Simulation summary

compound  case  theory  1D u_rms(O) at 0 K (r2SCAN+U) [Å]  1D u_rms(O) at 298 K (r2SCAN+U) [Å]
bunsenite (NiO)  element: O  harmonic phonons (r2SCAN+U, with PBEsol+U's Born charges)  0.0524  0.068